First-principles data

Calculations on tetragonal ZrO₂ with DFT (PBE) (remark: doubtful: it includes the strain energy of another functional's geometry) yield a heat of formation of -3.39 eV per atom. As measured, ZrO2 (monoclinic, P21/c) has a formation enthalpy of -1100.6 kJ/mol (298 K).